Calculated properties

Q: What does r²SCAN+rVV10 give for a Cl atom (in Cl3Hf; bonded to Hf; one of 3 alike) of the adsorbed product of the step Si-H* + HfCl4 → Si-HfCl3* + HCl on hydrogen-passivated Si(110) surface with one H per outermost Si atom (adsorbed at an areal density of 0.80/nm²) (remark: the product may have lower forms)?
A: The bond length Cl-Hf is 2.30 Å and the height above the adsorbate-free surface's top heavy atom is 3.5 Å.